Crystal & Space group & System & Theory & Remark & γ$_{surf}$ [J m⁻²] \\
\hline
NiSnO$_3$(01$\bar{1}$2) surface & R3c & - & r2SCAN+U & may be polar & 1.8 \\
BaZn$_2$O$_3$(011) surface & Immm & - & r2SCAN & may be polar & 2.0 \\
LiTl2CrF6 & R-3m & (11-26) surface & r2SCAN & - & 0.4 \\
NF$_3$(211) surface & P2$_1$3 & - & r2SCAN+rVV10 & perhaps lowered by a distortion & 0.1 \\
Rb3Cu5Se5 & C2221 & (101) surface & r2SCAN+rVV10 & - & 0.3 \\
WRuP & Pnma & (210) surface & r2SCAN & - & 2.0 \\
Th3P4-type Ti$_3$N$_4$(411) surface & - & - & r2SCAN & may be polar & 1.7 \\
CuInHfS$_3$(010) surface & Cmcm & - & r2SCAN & - & 0.1 \\